Calculated properties

Q: What does r²SCAN on HSE06 geometries give for La(Hf)–Si(Hf) in m-HfO2 (charge 0, spin 1/2, about C1 symmetry, nucleus: O with 3 Hf at 2.05 to 2.12 Å, 2.68 Å from the atom with the most spin) (remark: a lower, rearranged state exists)?
A: The ¹⁷O C_Q is -0.56 MHz and the local spin population from Voronoi analysis is 0.023 electrons.